[r²SCAN] CaNiGe (space group P4/nmm), (100) surface, 6.2 Å film: D(E) averaged from about 0.2 eV below to about 0.2 eV above E_F = 0.555 states/eV per atom
[HSEsol] γ-gallium selenide, point defect Ta_Se (site 1 of 2), 12.5% Ta: calculated highest occupied to lowest unoccupied eigenvalue gap = 0.038 eV, total magnetization of the cell = 1 Bohr magnetons, max. atomic spin moment m_s = 0.768 Bohr magnetons
[HSE] (100)-oriented CsCuS surface (space group Cmcm), 7.9 Å film: average nearest-neighbor distance = 2.532 angstrom, extent of the slab's atomic coordinates along the surface normal = 5.569 angstrom, shortest interatomic contact = 2.158 angstrom
[optB88-vdW] Mg4PdAg2 (space group R-3m), point defect Mg_Pd^{×}, 28-atom cell: D(E) averaged from about 0.4 eV below to about 0.4 eV above E_F = 0.302 states/eV per atom
[r²SCAN] UCrO4 (space group P21/c) (remark: doubtful: it includes the strain energy of another functional's geometry): E_form = -3.07 eV per atom
[r²SCAN] MnFeHfSi2 (space group I-4m2), (100) surface, 3.7 Å film: net spin moment = 0.76 Bohr magnetons per atom
[HISS] (10-10)-oriented Sc4PdCu2Ga surface (space group R-3m), 6.6 Å film (remark: doubtful: it includes the strain energy of another functional's geometry): surface formation energy = 1.54 J/m²
[vdW-DF2] TiRuAl2 (space group F-43m): average volume per atom = 15.2 Å^3/atom